Formula, System, Theory, Remark, Result
"free-standing α-Ga2O3(10-10) thin film (corundum, R-3c, 10 cation layers)", "hkl in the 5.0 × 5.0 × 13.4 Å cell setting, 3 HF/67 Å² adsorbed on each face", r2SCAN+rVV10, not checked against measurements, mean surface M–(μ_3-O) bond distance 1.91 Å; average Bader charge of 3-fold coordinated surface O -1.27 e; mean cation–OH bond distance for 2-fold coordinated OH at the surface 1.95 Å; Bader group charge averaged over surface OH species with 2-fold cation coordination -0.61 e; mean cation–OH bond distance for 3-fold coordinated OH at the surface 2.07 Å; Bader group charge averaged over surface OH species with 3-fold cation coordination -0.62 e
"slab model of the orthorhombic Pca21 Hf0.5Zr0.5O2 (101) surface (free-standing, 8 cation layers)", "polar axis c, Hf and Zr in alternate planes, with 1 × (3 O replaced by 2 N) on each face per 37 Å² cell, faces named by its polarization as cut", r2SCAN+rVV10, "not checked against measurements; the film left that phase as it relaxed, and what it became depends on the search", average M–O_3c bond length on the negative polar face 2.14 Å; Bader charge averaged over O atoms bound to 3 cations on the face with negative polarization charge -1.33 e